DFT results

bare (100)-oriented copper surface, ordered monolayer of the thiol C18H38S (R-SH → RS* + ½ H2, R = octadecyl), 1-molecule cell, 3.94 molecules/nm² by rev-vdW-DF2 (remark: this kind of calculation missed its lab check; without the metal adatoms that real thiolates bind; such tilts were far too large) => chain tilt with respect to the substrate normal 48 degrees
adsorbate-free monoclinic HfO₂(-111) surface, ordered monolayer of the thiol C11H22S (R-SH → RS* + H*, R = undec-10-enyl, H* on a surface anion), 1-molecule cell, 2.29 molecules/nm² by rev-vdW-DF2 (remark: this kind of calculation missed its lab check; such tilts were far too large) => chain tilt with respect to the substrate normal 68 degrees
bare (110)-oriented molybdenum surface, ordered monolayer of the sulfonic acid C12H26O3S (R-SO3H → RSO3* + ½ H2, R = dodecyl), 1-molecule cell, 4.77 molecules/nm² by rev-vdW-DF2 (remark: this kind of calculation missed its lab check; such tilts were far too large) => chain tilt with respect to the substrate normal 33 degrees
bare Co(0001), ordered monolayer of the amine C4H11N (R-NH2 → RNH2*, R = butyl), 4.76 molecules per nm², 1 per cell by rev-vdW-DF2 (remark: this kind of calculation missed its lab check; such tilts were far too large) => chain tilt with respect to the substrate normal 18 degrees
bare Ru(0001), ordered monolayer of the thiol C12H23F3S (R-SH → RS* + ½ H2, R = 12,12,12-trifluorododecyl), 3.17 molecules per nm², 1 per cell by rev-vdW-DF2 (remark: this kind of calculation missed its lab check; such tilts were far too large) => chain tilt with respect to the substrate normal 56 degrees
bare (110)-oriented tungsten surface, ordered monolayer of the amine C12H27N (R-NH2 → RNH2*, R = dodecyl), 1-molecule cell, 3.54 molecules/nm² by rev-vdW-DF2 (remark: this kind of calculation missed its lab check; such tilts were far too large) => chain tilt with respect to the substrate normal 53 degrees
pristine (111) face of Cu₂O, ordered monolayer of the phosphonic acid C11H26NO3P (R-PO(OH)2 → RPO3H* + H*, R = 11-aminoundecyl, H* on a surface anion), 1-molecule cell, 3.23 molecules/nm² by rev-vdW-DF2 (remark: this kind of calculation missed its lab check; such tilts were far too large; a non-stoichiometric surface may be more stable; includes a rearrangement of the surface) => chain tilt with respect to the substrate normal 52 degrees
clean α-Al₂O₃(0001) surface, ordered monolayer of the alcohol C4H10O (R-OH → RO* + H*, R = butyl, H* on a surface anion), 1-molecule cell, 2.56 molecules/nm² by rev-vdW-DF2 (remark: this kind of calculation missed its lab check; such tilts were far too large) => chain tilt with respect to the substrate normal 102 degrees